Computed values

With HSE06 hybrid DFT, we obtain for Cd4Mg3S2Se5 in R3m (-1.2% biaxial strain in the (11-20) plane) a calculated band gap of 0.89 eV.

Calculations on Sr2Pt6Sn in C2/m with HSE06 hybrid DFT yield a calculated band gap of 0.00 eV.